Calculated properties

| formula | theory | remark | result |
|---|---|---|---|
| interstitial Mo inside the layer in free-standing monolayer 2H-MoS2 | rev-vdW-DF2 | - | most stable charge state for EF at midgap 0.00 e |
| free-standing SnO monolayer with an Sn adatom | dielectric-dependent range-separated hybrid r2SCAN | a further charge may be stable; a charge is only barely stable | most stable charge state for EF at midgap 0.00 e; stable charge state, max. 1 e; lower limit of the stable charge-state range -2 e |
| interstitial of Se within the atomic layer of free-standing single-layer InSe | r2SCAN+rVV10 | - | most stable charge state for EF at midgap 0.00 e |
| free-standing MoSi₂N₄ monolayer with an H adatom | HSE | - | most stable charge state for EF at midgap 1 e; stable charge state, max. 1 e; lower limit of the stable charge-state range -1 e |
| O2 on S's site in free-standing monolayer 1T-ZrS2 | dielectric-dependent range-separated hybrid r2SCAN | - | most stable charge state for EF at midgap 0.00 e; stable charge state, max. 2 e; lower limit of the stable charge-state range -2 e |
| O2 on S's site in free-standing monolayer 1T-SnS2 | dielectric-dependent range-separated hybrid r2SCAN | - | most stable charge state for EF at midgap 0.00 e; stable charge state, max. 2 e; lower limit of the stable charge-state range 0.00 e |
| Hf on W's site beside a vacancy of Se in free-standing monolayer 2H-WSe2 | r2SCAN+rVV10 | - | most stable charge state for EF at midgap -1 e |
| In on S's site in free-standing monolayer 2H-WS2 | HSE | - | most stable charge state for EF at midgap 0.00 e; stable charge state, max. 1 e; lower limit of the stable charge-state range -1 e |